Computed values

compound  symmetry  system  observed  method  remark  result
tetragonal Ca<sub>6</sub>As<sub>2</sub>Cl<sub>3</sub>Br<sub>3</sub>  P-4m2, tetragonal  -  -  PBEsol  -  electron band mass 0.39 m_0
Ag2TaNbO6  R3  +1% biaxial strain in the (0001) plane  -  MACE-MPA-0 (machine-learned potential)  -  volume 12.8 Å³ per atom
tetragonal WMoO<sub>6</sub>  P4mm, tetragonal  -1.2% equibiaxial strain in (110)  -  WC  -  average in-plane stress (σ<sub>xx</sub> + σ<sub>yy</sub>)/2 (tensile > 0) -5.695 GPa
tetragonal Pt<sub>6</sub>NbTa  P4/mmm, tetragonal  -  -  PET-OMat-S (machine-learned potential)  -  G<sub>VRH</sub> 73.14 GPa; Hill Young's modulus E<sub>H</sub> 200.5 GPa; stiffness matrix element C11 336.5 GPa; stiffness matrix element C12 220.4 GPa; stiffness matrix element C13 219.7 GPa; stiffness matrix element C33 333.8 GPa
hexagonal cadmium sulfide (CdS)  P6<sub>3</sub>mc, hexagonal  using the CdSe cell parameters  -  LDA  -  lowest optical-branch frequency at the BZ center (negative for an imaginary mode) 48.94 cm-1
tetragonal CoAgSbF<sub>6</sub>  P4<sub>2</sub>nm, tetragonal  -  -  r2SCAN  -  maximum atom-resolved spin moment 2.750 μB
orthorhombic NbTaCN  Pmm2, orthorhombic  -  -  PBE  -  volume 11.2 Å³ per atom
orthorhombic NbZrHf<sub>2</sub>N<sub>4</sub>  Cmmm, orthorhombic  -  -  PET-OMAD-S (machine-learned potential)  -  bulk modulus 258 GPa
germanium monoxide (GeO)  -  nanosheet  -  HSE06  -  CBM depth below vacuum 2.71 eV
tetragonal CdTi<sub>2</sub>  I4/mmm, tetragonal  using the Hf<sub>2</sub>Cd cell parameters  -  MACE-MPA-0 (machine-learned potential)  without LO-TO splitting  ω<sub>max</sub>(Γ) 231 cm-1
ZrSe2  I41/amd  -  ZrSe2 (phase not stated): band gap 1.2 eV (single crystal, 298 K, indirect, E perpendicular to c, optical transmission)  LAK  -  computed energy band gap 0.35 eV
orthorhombic Cu<sub>2</sub>Co<sub>3</sub>Ru  Pmmm, orthorhombic  -  -  PBEsol  -  mean density of states in a window of roughly ±0.2 eV centred on E<sub>F</sub> 1.046 states/eV per atom; spin polarization around the Fermi energy -47.24 %; maximum atom-resolved spin moment 1.748 μB
GeBiGaTe4  R3m  +2% biaxial strain in the (0001) plane  -  rev-vdW-DF2  -  ΔE vs. the undeformed cell 4.074 meV/atom; average in-plane stress (σ<sub>xx</sub> + σ<sub>yy</sub>)/2 (tensile > 0) 1.114 GPa
CdGeSe2  -  sheet  -  PET-OMat-S (machine-learned potential)  -  ΔE<sub>f</sub> -0.21 eV per atom
PbSnO3  Amm2  -1% uniaxial strain along [001]  -  PBE  -  first-shell Sn bond distance (max.) 2.126 Å; mean transverse strain ε<sub>trans</sub> 0.234 %
trigonal AlIn<sub>2</sub>As<sub>3</sub>  P3m1, trigonal  -  -  PBE  -  volume 27.7 Å³ per atom